compound  symmetry  method  result
FePd4Cu3  C2/m  r2SCAN  Fe–Pd nearest-neighbor distance 2.59 Å; Pd–Cu nearest-neighbor distance 2.59 Å
CsBeCrTe3  Cmcm  r2SCAN+rVV10  Be–Te nearest-neighbor distance 2.44 Å; Cr–Te nearest-neighbor distance 2.77 Å; Cs–Te nearest-neighbor distance 3.81 Å